Computed values

Within r2SCANh, triclinic InGa$_{14}$SnO$_{24}$ (space group P1) is found to have a mass density of 6.05 g/cc and an energy relative to the most stable decomposition products of 44 meV atom⁻¹. Within r2SCAN, orthorhombic LaCuMgS$_3$ (space group Cmcm) is found to have a mass density of 4.63 g/cc, an energy relative to the most stable decomposition products of 29 meV atom⁻¹ and an E$_{coh}$ of 4.73 eV/atom. RbAgMgCdSe4 (space group P3m1) (no spin) was studied in r2SCAN, where its mass density equals 4.83 g/cc, its E$_{coh}$ equals 2.76 eV/atom and its electronic density of states at the Fermi level N(E$_F$) equals 0.159 per eV per atom. hexagonal LiTi$_2$CO$_2$ (space group P6$_3$/mmc) was studied in r2SCAN, where its mass density equals 4.22 g/cc, its energy relative to the most stable decomposition products equals 18 meV atom⁻¹, its E$_{coh}$ equals 6.29 eV/atom and its electronic density of states at the Fermi level N(E$_F$) equals 0.20 per eV per atom.